Computed values

At the r²SCAN + SOC level, Ag<sub>2</sub>In<sub>2</sub>TeS<sub>3</sub> in No. 5 (remark: The undoped crystal's own electrons and holes change the coefficient by 10 μV/K or more up to 10¹⁹ per cm³ at 900 K, and the second set's often at heavier doping and lower temperature too. Those values hang on the gap, and on giving electrons and holes the same relaxation time. r2SCAN usually makes a gap too narrow. HSE06 gives these bands a gap of 1.29 eV) shows an intrinsic conductivity per unit relaxation time (σ/τ) along the best-conducting principal axis at T = 600 K of 0.0032 ×10¹⁸ per Ω m s, an intrinsic conductivity per unit relaxation time (σ/τ) along the best-conducting principal axis at T = 900 K of 0.075 ×10¹⁸ per Ω m s, a relaxation-time-normalized conductivity at 600 K (undoped, second-highest principal value) of 0.0030 ×10¹⁸ per Ω m s, a relaxation-time-normalized conductivity at 900 K (undoped, second-highest principal value) of 0.071 ×10¹⁸ per Ω m s, an undoped conductivity-to-relaxation-time ratio in the third most conductive principal direction at 600 K of 0.0026 ×10¹⁸ per Ω m s and an undoped conductivity-to-relaxation-time ratio in the third most conductive principal direction at 900 K of 0.062 ×10¹⁸ per Ω m s. According to HSE06 + SOC, BiIn<sub>3</sub>S<sub>4</sub> in No. 9 has an intrinsic conductivity per unit relaxation time (σ/τ) along the best-conducting principal axis at T = 600 K of 0.00028 ×10¹⁸ per Ω m s, an intrinsic conductivity per unit relaxation time (σ/τ) along the best-conducting principal axis at T = 900 K of 0.016 ×10¹⁸ per Ω m s, a relaxation-time-normalized conductivity at 600 K (undoped, second-highest principal value) of 0.00016 ×10¹⁸ per Ω m s, a relaxation-time-normalized conductivity at 900 K (undoped, second-highest principal value) of 0.0091 ×10¹⁸ per Ω m s, an undoped conductivity-to-relaxation-time ratio in the third most conductive principal direction at 600 K of 0.00015 ×10¹⁸ per Ω m s and an undoped conductivity-to-relaxation-time ratio in the third most conductive principal direction at 900 K of 0.0082 ×10¹⁸ per Ω m s. At the HSE06 + SOC level, YNbPd2Sn2 in Pmn21 shows an intrinsic electrical conductivity in the a direction divided by the relaxation time at room temperature of 3.4e-05 ×10¹⁸ per Ω m s, an intrinsic electrical conductivity in the a direction divided by the relaxation time at 600 K of 0.030 ×10¹⁸ per Ω m s, an intrinsic electrical conductivity in the a direction divided by the relaxation time at 900 K of 0.39 ×10¹⁸ per Ω m s, an intrinsic electrical conductivity in the b direction divided by the relaxation time at room temperature of 4.9e-05 ×10¹⁸ per Ω m s, an intrinsic electrical conductivity in the b direction divided by the relaxation time at 600 K of 0.023 ×10¹⁸ per Ω m s and an intrinsic electrical conductivity in the b direction divided by the relaxation time at 900 K of 0.23 ×10¹⁸ per Ω m s. At the HSE06 + SOC level, hexagonal GaTe shows a 600 K conductivity-to-relaxation-time ratio (undoped) of 0.0022 ×10¹⁸ per Ω m s and a 900 K conductivity-to-relaxation-time ratio (undoped) of 0.051 ×10¹⁸ per Ω m s.